DFT results

| crystal | space group | system | method | remark | result | expt. |
|---|---|---|---|---|---|---|
| 3R-copper scandium oxide | - | - | PBEsol+U | doubtful | hole effective mass (harmonic mean over directions) 1.329 m₀ | - |
| C₆H₆ClNO | P2₁ | - | rVV10 | - | crystallographic density Dx 1.582 g/cm3; average distance from each atom to its closest neighbor 1.178 angstrom; lattice parameter a 3.823 angstrom; unit-cell edge length b 8.768 angstrom; lattice constant c 8.999 angstrom; lattice angle β of the conventional cell 92.12 ° | - |
| Mo (molybdenum) | Im3̄m | +2.4% uniaxial deformation along [001] | DFT-PBEsol | doubtful | energy difference ΔE with respect to the unstrained lattice 11.35 meV/atom | - |
| GeIrF₆ | P3̄ | - | DFT-PBEsol | - | formation energy from the elements -1.73 eV atom⁻¹ | - |
| Sc5Ge3 | P63/mcm | +1.5% biaxial strain in the (0001) plane | r2SCAN+SOC | - | energy difference ΔE with respect to the unstrained lattice 6.740 meV/atom; mean biaxial stress (tension positive) 3.461 GPa | - |
| HfZr₂S₃Te₃ | Cm | (001) in-plane biaxial strain of +2.4% | r2SCAN+D3(BJ) | doubtful: the gap is so narrow that the bands may be crossed or inverted | calculated E_gap 0.02 eV | - |
| LiNbRhGa | F4̄3m | - | DFT-r2SCAN | - | formation energy from the elements -0.58 eV atom⁻¹ | - |
| Mg₂CdS₂Te | P3m1 | - | SevenNet-0 (machine-learned potential) | - | V/N 21.5 Å³/atom | - |
| Fe (iron) | Fm3̄m | moments aligned ↑↑↓↓ | MS-B86bl | - | density of states within about 0.4 eV of the Fermi energy 0.978 states/eV per atom; maximum local spin moment 1.993 μB | Fe (fcc, Fm-3m): ordered moment 0.7 μB (for Fe, metastable fcc phase) |
| MgCdTe2 | Amm2 | +3% uniaxial strain along [010] | revM11 | - | onset of the high-absorption region (α ≥ 10/μm) 6.435 eV; reflectance at 589 nm 10.81 %; n at 589 nm 1.980; imaginary part of the refractive index at 589 nm 0.000; n at 193 nm 2.660; imaginary part of the refractive index at 193 nm 0.135 | - |
| KPrS₂ | R3̄m | (0001) in-plane biaxial strain of +0.8% | vdW-DF2 | - | DOS spin polarization near EF 100 %; maximum local spin moment 1.909 μB | - |
| CaLaZn | I4mm | uniaxial strain ∥ [100]: +1.6%, transverse dimensions constant | MACE-MPA-0 (machine-learned potential) | - | energy difference ΔE with respect to the unstrained lattice 1.298 meV/atom; uniaxial stress (+ tensile, − compressive) 0.831 GPa | - |